Computed values

Compound, System, Method, Remark, Result
PCl3 on amorphous Al2O3 with 7.2 OH/nm², "molecular adsorption, coverage 0.90 nm⁻²", rev-vdW-DF2//r2SCAN+rVV10, "not checked against measurements; one small patch, and a learned potential made the glass; the surface is metastable, as it has a lower form; at best metastable, as a reacted form is lower in r2SCAN+rVV10", ΔE_ads (negative means binding) -0.67 eV
"amorphous multicomponent oxide with In, Ga and Zn cations in a mole ratio of 1:1:4", "Zn atom (bonded to 5 O; to 4 O without the defect; 2.65 Å from the defect) at interstitial H (charge -1; as a hydroxyl; nearest metals Zn at 2.5 Å, Zn at 2.6 Å, In at 2.7 Å, In at 2.8 Å and Zn at 2.9 Å)", LAK on r2SCAN geometries, "such values missed their lab check; a learned potential made the glass; it may ionize in a larger cell; metals trap two of the electrons, and in HSE06 such forms are almost never as stable as charge +1", nuclear quadrupole coupling constant C_Q of ⁶⁷Zn -22.6 MHz
"amorphous multicomponent oxide with In, Ga and Zn cations in a mole ratio of 5:1:6", "In atom (bonded to 6 O at 2.14 to 2.33 Å), undefected host, quenched structure no. 2", LAK on r2SCAN geometries, "such values missed their lab check, which had only other elements; a learned potential made the glass; the sign means little, as η is near 1", ¹¹⁵In NQCC (C_Q) 160 MHz
the 180° domain wall on (31-40) in wurtzite MgSe, "an IDB* with a kink every 3½ cells, whose step moves those kinks, at +3% biaxial strain across the polar axis", HSE06 on r2SCAN+rVV10 geometries, not checked against measurements; small changes of the gap are unreliable, "computed bandgap (of a single domain, on the supercell's k-mesh) 3.24 eV; computed bandgap (with the walls, on the supercell's k-mesh) 3.21 eV; valence band maximum referenced to the monodomain VBM 0.04 eV; ΔE_CBM (vs. single domain) 0.01 eV"